Computed values

1. dolomite-type BaB2SnO6, ε_biax = -1.5% in the (0001) plane, all other strains zero: r2SCAN meta-GGA static dielectric constant κ 10 [lab value: unstrained BaB2SnO6 (dolomite type, R-3): static permittivity = 8.5 (ceramic, at 1 MHz)]
2. LuZrTaO6 (P42nm, tetragonal): r2SCAN meta-GGA static dielectric constant κ 32
3. Cu2AgAl3S6 (C2, monoclinic): DFT (PBEsol) (remark: doubtful) static dielectric constant κ 9
4. Y2LuAlO6 (R-3), -2% biaxial strain in the (10-10) plane: DFT (PBEsol) static dielectric constant κ 19
5. MgPbSe2 (P-3m1): DFT (PBEsol) (remark: doubtful) static dielectric constant κ 39
6. ZnAlBO4 (I-4, tetragonal), ε_biax = +1.6% in the (001) plane, all other strains zero: DFT (PBEsol) static dielectric constant κ 7
7. CuAuAl2O4 (P-6m2, hexagonal), (1,1) superlattice: GAM static dielectric constant κ 11
8. CsLaPbF6 (P3, trigonal): r2SCAN meta-GGA static dielectric constant κ 18
9. NaLiTe (Pnma, orthorhombic): r2SCAN meta-GGA static dielectric constant κ 10
10. Sr2PtO4 (Imma, orthorhombic): DFT (PBEsol) (remark: doubtful) static dielectric constant κ 11
11. ordered Sr2Sn0.5Ge0.5O4 (C2/m, monoclinic): DFT (PBEsol) static dielectric constant κ 19
12. MgGa2SiN4 (I-42m, tetragonal), P = 3 GPa: r²SCAN+D3(BJ) static dielectric constant κ 9
13. Ba2ZrTiN4 (I-4): DFT (PBEsol) static dielectric constant κ 20
14. Al2SSe2 (Cc, monoclinic), (010) plane strained biaxially by +1%: DFT (PBEsol) static dielectric constant κ 9
15. cadmium gallium oxide (CdGa2O4) (P-42m, tetragonal): r²SCAN+D4 static dielectric constant κ 8
16. Sr3SSe2 (P-3m1), at 2 GPa: r2SCAN meta-GGA static dielectric constant κ 10
17. Mg5S3Te2 (Imm2): r2SCAN meta-GGA static dielectric constant κ 7
18. Cu3TaS3Te (R3m, rhombohedral): DFT (PBEsol) static dielectric constant κ 8
19. Sn2TaNbO7 (Cm, monoclinic), +1% uniaxial strain parallel to [001]: DFT (PBEsol) static dielectric constant κ 39
20. Rb2PoI6 (I4/m): DFT (PBEsol) static dielectric constant κ 10
21. half-Heusler NbIrGe: DFT (PBEsol) (remark: doubtful) static dielectric constant κ 30
22. MgSiF6 (R-3): r2SCAN meta-GGA static dielectric constant κ 4
23. ordered Mg0.5Cd0.25Zn0.25Te (Pmm2, orthorhombic): DFT (PBEsol) static dielectric constant κ 10
24. KAlPH (P63mc, hexagonal): DFT (PBEsol) static dielectric constant κ 8